tetragonal Cu3Hg2Ga3Si4Te16 in P-4, temperature: 600, bands: hse06, carriers: electrons, doping: 19 by perturbation theory (r²SCAN) → electronic permittivity, as AMSET was given it 10.4